Simulation summary

* Ag6SnSb (P4/mmm), neutral Sn vacancy, 32-atom cell, from the pure elements: GGA-PBEsol (remark: doubtful) E<sub>f</sub> 1.20 eV
* Cd<sub>5</sub>S<sub>2</sub>Se<sub>3</sub> (#8), neutral S-site vacancy (V<sub>S</sub>) (site 2 of 2), 30-atom simulation cell, with respect to the elemental phases: r²SCAN E<sub>f</sub> 3.11 eV
* Ga2Al2AsSb3 (P3m1), neutral Ga-on-Al antisite (site 2 of 2), 32-atom cell, from the pure elements: r²SCAN E<sub>f</sub> 0.08 eV
* CoMnPd<sub>6</sub> (#123), neutral O interstitial (O<sub>i</sub>), 32-atom simulation cell, with respect to the elemental phases: r²SCAN E<sub>f</sub> 0.12 eV
* Al<sub>10</sub>Cu<sub>2</sub>Pt<sub>3</sub> (#139), neutral Al on the Pt site (Al<sub>Pt</sub>) (site 1 of 2), 30-atom simulation cell, with respect to the elemental phases: HSE06 (remark: doubtful: it includes the strain energy of another functional's geometry) E<sub>f</sub> 3.17 eV
* Co<sub>2</sub>MgV (#123), neutral vanadium-site vacancy (v<sub>V</sub>), 32-atom simulation cell, with respect to the elemental phases: PET-OMat-S (machine-learned potential) E<sub>f</sub> 2.62 eV
* Cd<sub>3</sub>Pb<sub>4</sub>Se<sub>8</sub>Sn (#6), neutral Se-site vacancy (V<sub>Se</sub>) (site 8 of 8), 32-atom simulation cell, with respect to the elemental phases: r²SCAN E<sub>f</sub> 2.24 eV
* Ag<sub>3</sub>AlSn<sub>4</sub>Sr<sub>2</sub> (#115), neutral Sn-site vacancy (V<sub>Sn</sub>) (site 3 of 3), 30-atom simulation cell, with respect to the elemental phases: HSE06 (remark: doubtful: it includes the strain energy of another functional's geometry) E<sub>f</sub> 1.40 eV
* Al<sub>4</sub>CuNi<sub>3</sub> (#229), neutral Al on the Cu site (Al<sub>Cu</sub>), 32-atom simulation cell, with respect to the elemental phases: LDA (remark: doubtful: it includes the strain energy of another functional's geometry) E<sub>f</sub> 0.88 eV
* AlInN<sub>6</sub>Sc<sub>4</sub> (#10), neutral O interstitial (O<sub>i</sub>), 24-atom simulation cell, with respect to the elemental phases: GGA-PBEsol E<sub>f</sub> 0.21 eV
* MgPt<sub>2</sub>Y (#225), neutral Pt-site vacancy (V<sub>Pt</sub>), 32-atom simulation cell, with respect to the elemental phases: GGA-PBEsol (remark: doubtful) E<sub>f</sub> 1.38 eV
* Al<sub>9</sub>CoMoNb (#149), neutral Al-site vacancy (V<sub>Al</sub>) (site 3 of 4), 36-atom simulation cell, with respect to the elemental phases: HSE06 (remark: doubtful: it includes the strain energy of another functional's geometry) E<sub>f</sub> -0.19 eV